Calculated properties

formula  space group  system  method  isotropic ¹⁷O hyperfine constant A_iso [MHz]  ¹⁷O anisotropic HFCC A_aniso (A∥ = A_iso + 2A_aniso) [MHz]  ¹⁷O quadrupole coupling constant [MHz]  net spin within the atom's Voronoi cell [electrons]
ZnGaInO4  P2/m  Li-for-Zn substitution adjacent to F in an interstitial position, Ga and Zn ordered in rows, charge +1, spin 3/2, about C1 symmetry, nucleus: O with 1 Ga at 1.89 Å and 2 Zn at 2.00 to 2.02 Å, 5.77 Å from the atom with the most spin  PBEsol on HSE06 geometries  -11.1  -21.8  -5.15  0.410